fluorine-on-oxygen substitutional defect in InGaZnO4 (amorphous, low density, 5.24 g/cm³), O site, d(Ga–O) = 1.80, 1.87 Å and d(Zn–O) = 1.95 Å in the defect-free cell; DD-PBE0 (remark: a learned potential made the glass; not checked against measurements; one site in one model; may include the glass's own relaxation); Fermi level, counted upwards from the conduction band minimum, at which the ion takes two electrons and parts into a neutral O vacancy and a distant ion (charge +1) -0.14 eV